DFT results

Formula & Space group & Case & Functional & Density of states at the Fermi level [states/(eV atom)] \\
\hline
titanium disilicide (TiSi2) & Fddd & randomly placed Mg atoms on Ti sites, 11.9 defects per 100 lattice sites, i.e. 36% of the Ti sublattice & LDA on PBEsol geometries & 0.41 \\